Simulation summary

We ran HSEsol on cubic PuGe<sub>3</sub> (Pm-3m, no. 221) (remark: not the ground state) and found that its net magnetic moment μ is 0.0 μ_B/atom.

We ran r2SCAN on tetragonal Li<sub>2</sub>MnSiSe<sub>4</sub> (I-42m, no. 121) and found that its net magnetic moment μ is 0.6 μ_B/atom.